We ran r2SCAN+rVV10 on orthorhombic KScP2S6 in #43 and found that its hole effective mass along c is 2.3 m_e, its hole effective mass along the b axis is 3.2 m_e and its hole mass along the a-axis is 4.0 m_e.
When trigonal HfFe2P2 in #164 is calculated with r²SCAN, the N(EF) with SOC is 0.57 per eV per atom and the E_coh with spin-orbit coupling is 5.13 eV per atom.
We ran r2SCAN+rVV10 on KNaAs3 in Fmmm and found that its energy separation ΔE to the next valence band is 0.62 eV.
When monoclinic Ca2CrAsO6 in #11 is calculated with HSE06, the calculated smallest direct gap is 3.23 eV.
When monoclinic Bi2MgPtO6 in #14 is calculated with r²SCAN, the Pugh ratio (K/G) is 1.65, the longitudinal wave velocity is 4.39 km/s, the transverse acoustic velocity is 2.54 km/s, the Debye sound velocity vD is 2.82 km/s, the θD is 361 K and the lower limit of lattice thermal conductivity is 0.97 W/mK.
When monoclinic RbKSiSe3 in #12 is calculated with HSE06, the calculated smallest direct gap is 2.94 eV and the calculated E_gap with SO coupling is 2.84 eV.
When NaCaScF6 in P42nm is calculated with r²SCAN, the calculated electronic band gap is 7.58 eV.
We ran r²SCAN on tetragonal ZrTiV4 in #119 and found that its plasma frequency ωp is 2.67 eV, its rms electron group velocity at EF is 1.62 ×10⁵ m/s, its bulk resistivity × electron mean free path is 12.1 ×10⁻¹⁶ Ω m², its minimum plasma frequency is 2.57 eV, its Drude plasma energy (maximum over directions) is 2.71 eV and its best-axis ρλ is 11.6 ×10⁻¹⁶ Ω m².
When RbTlBeF4 in P21/m is calculated with r2SCAN + SOC, the r2SCAN Eg w/ SOC is 5.21 eV.
We ran r2SCAN+U on rhombohedral CaTiMo(PO4)3 in #161 and found that its net magnetic moment μ is 0.00 μB/atom.
When C10H10N2NiS8 in P21/c is calculated with r²SCAN, the band gap Eg neglecting spin-orbit coupling (r2SCAN) is 0.18 eV.
When orthorhombic MnNi6Zn5 in #65 is calculated with r²SCAN, the DOS at the Fermi level is 0.28 per eV per atom.
When Sr7Pt3 in Pnma is calculated with r²SCAN, the shear modulus of elasticity is 13.4 GPa, the tensile modulus is 34.9 GPa, the Poisson's ratio (μ) is 0.30, the ρ is 5.71 g cm⁻³, the bulk modulus (K) is 29.4 GPa and the AU is 1.1.
When orthorhombic Ac2PuH8 in #71 is calculated with r²SCAN, the electron effective mass along [100] is 3.1 m_e, the me*[010] is 3.5 m_e and the electron effective mass me* along the c direction is 4.5 m_e.
We ran HSE06 on C12H20N2O2 in P-1 and found that its calculated smallest direct gap is 3.02 eV and its calculated E_gap with SO coupling is 2.99 eV.
When Sr2Rh3PtSb4 in P-4m2 is calculated with r²SCAN, the mean Bader effective charge QB of Sr is 1.42 e, the mean Bader effective charge QB of Rh is -0.78 e, the mean Bader effective charge QB of Pt is -0.96 e and the mean Bader effective charge QB of Sb is 0.11 e.